Computed values

Si–O bond cleavage in SiF3-OGe(OH)3 (a cluster model of SiGe oxide) by aqueous HF2⁻, 3 additional explicit water molecules, 1 M etchant, associative mechanism
functional: ωB97M-V/SMD//B3LYP-D4
remark: this method missed its lab check; no saddle was found, so a constrained structure stands in for it
electronic energy of the first transition state relative to the separated reactants (Si-F forms): -52.7 kJ/mol

the aqueous cleavage of the Si-N bond of Si(NHSiH3)2F-NHSiH3 (a cluster model of silicon nitride) by NH2O⁻, 3 further explicit waters, etchant at 1 mol/L, associative path
functional: ωB97M-V/SMD//B3LYP-D4
remark: this method missed its lab check; the vibrations don't confirm a saddle
electronic energy of the first transition state relative to the separated reactants (Si-O forms): -33.6 kJ/mol

Si–Si oxidation reaction between the HO2⁻ anion and the Si(SiH3)3–SiH3 molecular cluster model of silicon in water, 3 additional explicit water molecules, 1 M etchant, stepwise oxidation
functional: ωB97M-V/SMD//B3LYP-D4
remark: this method missed its lab check
electronic energy of the first transition state relative to the separated reactants (Si-O forms): -27.5 kJ/mol
electronic energy of the first intermediate relative to the separated reactants (with the bond whole): -42.9 kJ/mol
electronic energy of the second transition state relative to the separated reactants (Si-Si breaks): -28.9 kJ/mol
electronic energy of the second intermediate relative to the separated reactants (with the bond broken and nothing in its place): -54.3 kJ/mol
electronic energy of the third transition state relative to the separated reactants (Si-O forms, O-O breaks and H transfer): -25.7 kJ/mol
electronic energy of the product complex relative to the separated reactants: -525.4 kJ/mol

water-induced Ge–Ge bond scission in the GeH2(GeH3)-GeH3 cluster model of germanium in aqueous solution, microsolvated by 3 additional waters, in pure water, direct adduct-free channel
functional: ωB97M-V/SMD//B3LYP-D4
remark: this method missed its lab check; no saddle was found, so a constrained structure stands in for it
electronic energy of the first transition state relative to the separated reactants (Ge-O forms and Ge-Ge breaks): 132.0 kJ/mol